{"formula": "Ta2Se3S", "case": "sheet", "xc": "revPBE", "remark": "doubtful: it includes the strain energy of another functional's geometry", "formation enthalpy [eV/atom]": -0.84}
{"formula": "orthorhombic O4 Ti1 W1", "sg": "Cmmm", "xc": "r2SCAN", "remark": "doubtful: it includes the strain energy of another functional's geometry", "formation enthalpy [eV/atom]": -2.64}
{"formula": "Sr2SeSO6", "sg": "Pm", "xc": "SCAN", "formation enthalpy [eV/atom]": -2.30}
{"formula": "trigonal Mo1 Se1 Te1", "sg": "P-3m1", "xc": "r2SCAN+rVV10", "remark": "doubtful: it includes the strain energy of another functional's geometry", "formation enthalpy [eV/atom]": -0.48}
{"formula": "orthorhombic ordered Sn₀.₇₅Si₀.₂₅C", "sg": "Amm2", "case": "Ima2-ordered", "xc": "PBEsol", "remark": "doubtful: it includes the strain energy of another functional's geometry", "formation enthalpy [eV/atom]": 0.59}
{"formula": "PdAu6AgIn2", "sg": "P3m1", "xc": "PBE", "formation enthalpy [eV/atom]": -0.08}
{"formula": "tetragonal thallium tetrachloroaluminate", "sg": "I4/mcm", "xc": "r2SCAN", "formation enthalpy [eV/atom]": -1.49}
{"formula": "tetragonal ordered Hf₀.₂₅Zr₀.₇₅S₂", "sg": "I-42m", "xc": "PBE", "formation enthalpy [eV/atom]": -1.36}
{"formula": "rhombohedral Mg1 S1 Se1 Sn1", "sg": "R3m", "xc": "PBEsol", "formation enthalpy [eV/atom]": -0.91}
{"formula": "monoclinic Bi3 Sb1 Se1 Te5", "sg": "Cm", "xc": "PBE+D3(BJ)", "formation enthalpy [eV/atom]": -0.22}
{"formula": "rhombohedral Hg1 Pb1 S2", "sg": "R3m", "xc": "LDA", "remark": "doubtful: it includes the strain energy of another functional's geometry", "formation enthalpy [eV/atom]": -0.31}
{"formula": "trigonal Al3 As2 Sb1", "sg": "P3m1", "xc": "PBE", "formation enthalpy [eV/atom]": -0.35}
{"formula": "monoclinic Pb3 S2 Se2 Zn1", "sg": "Cm", "xc": "LDA", "remark": "doubtful: it includes the strain energy of another functional's geometry", "formation enthalpy [eV/atom]": -0.42}
{"formula": "rock-salt InN", "sg": "Fm-3m", "observed": "InN (wurtzite, P63mc): formation enthalpy -4.6 kcal/mol (298 K)", "xc": "PBEsol", "formation enthalpy [eV/atom]": 0.17}
{"formula": "h-scandium nitride", "observed": "ScN (Fm-3m): formation enthalpy -285 kJ/mol (298 K)", "xc": "LDA", "remark": "doubtful: it includes the strain energy of another functional's geometry", "formation enthalpy [eV/atom]": -2.17}
{"formula": "Li3AgMn2O6", "sg": "C2/m", "xc": "PBE+U", "formation enthalpy [eV/atom]": -1.85}